First-principles data

Crystal, Case, Method, Remark, Result
(101) face of alpha-cristobalite SiO2 carrying 4.9 hydroxyls per square nanometre as single silanols, "O atom (in Cl3H2HfO3Si; bonded to H and Hf; accepting an H bond from O; one of 2 alike) of the adsorbed product of the step Hf-O-H* + SiCl4 → Hf-O-SiCl3* + HCl (earlier: HfCl4 binds at O-H and loses Cl as HCl, then H2O replaces the grafted group's Cl with OH, releasing HCl (three times)), coverage 0.61 per nm²", r2SCAN+rVV10, the product may have lower forms, O-H bond distance 0.96 Å; O-Hf bond distance 2.01 Å; r(H···A) as hydrogen-bond acceptor from O–H 1.86 Å; perpendicular height above the outermost heavy atom of the adsorbate-free substrate 1.5 Å
non-crystalline InGaZnO4 formed by cooling at 270 kelvin per picosecond, "Zn atom (bonded to 4 O; 3.91 Å from the defect) at an O vacancy (charge +2; the missing O was bonded to 1 In and 2 Ga; nearest metals Ga at 1.6 Å, Ga at 2.1 Å, In at 2.3 Å, In at 3.3 Å and Zn at 3.6 Å)", HSE06 on r2SCAN geometries, "such values missed their lab check; a learned potential made the glass; includes a lasting rearrangement of the glass; the sign means little, as η is near 1", ⁶⁷Zn quadrupolar coupling constant C_Q 33.7 MHz
the reaction O2* → 2 O* on Ru(0001) precovered with 1.3 chd per nm², "1.59 nm² cell, chd: 1,3-cyclohexadiene", r2SCAN+rVV10//rev-vdW-DF2, not checked against measurements; an adsorbed state may be short-lived; the search may have missed a lower arrangement of the layer, ΔE_rxn (species adsorbed separately) -4.05 eV